{"formula": "K4Tl3MnO8", "sg": "C2/m", "xc": "r²SCAN", "⟨V_Bader⟩(K) [Å³]": 17.6, "⟨V_Bader⟩(Tl) [Å³]": 16.3, "⟨V_Bader⟩(Mn) [Å³]": 8.9, "⟨V_Bader⟩(O) [Å³]": 14.0}